{"formula": "reaction Ru(tmm)(CO)3* → Ru(tmm)(CO)2* + CO* on Ru(10-15)", "case": "tmm: trimethylenemethane", "xc": "rev-vdW-DF2", "remark": "this method missed its lab check; an earlier saddle may be higher; it probably has a faster way to split; the saddle is mainly another motion than the bond's breaking", "activation energy from the adsorbed reactant [eV]": 0.14, "TS energy vs. gas-phase reactant [eV]": -4.63}
{"formula": "splitting of MoO(OH)Br2* into co-products MoOBr2* and OH* on the (321) face of molybdenum", "xc": "rev-vdW-DF2", "remark": "this method missed its lab check; further bonds break past the saddle", "activation energy from the adsorbed reactant [eV]": 0.27}
{"formula": "elementary step CH2C(O)CHC(C)O* + * → CHC(O)CHC(C)O* + H* on Rh(211)", "xc": "r2SCAN+rVV10//rev-vdW-DF2", "remark": "the same calculation in rev-vdW-DF2 missed its lab check; the slab's lower magnetic state isn't used", "activation energy from the adsorbed reactant [eV]": 0.85}
{"formula": "Rh(cyclo[CCHCHCHCH])* → Rh* + cyclo[CCHCHCHCH]* on Al/Rh-terminated RhAl(110)", "xc": "r2SCAN+rVV10//rev-vdW-DF2", "remark": "the same calculation in rev-vdW-DF2 missed its lab check; the saddle has no imaginary mode on a rigid slab", "activation energy from the adsorbed reactant [eV]": 0.74}
{"formula": "the reaction O2* → 2 O* on Ir(211)", "xc": "r2SCAN+rVV10//rev-vdW-DF2", "remark": "the same calculation in rev-vdW-DF2 missed its lab check; it probably has a faster way to split", "activation energy from the adsorbed reactant [eV]": 0.04, "TS energy vs. gas-phase reactant [eV]": -2.49}
{"formula": "reaction Al(CH3)3* → Al(CH3)2* + CH3* on Al-terminated RuAl(100) precovered with 6.5 CH3 per nm²", "case": "surface cell area 1.07 nm²", "xc": "r2SCAN+rVV10//rev-vdW-DF2", "remark": "the same calculation in rev-vdW-DF2 missed its lab check on clean surfaces' barriers; the layer rearranges into a higher form than its reference, and a lower one may exist; only an estimate, as no saddle converged", "activation energy from the adsorbed reactant [eV]": 1.30, "TS energy vs. gas-phase reactant [eV]": 0.70}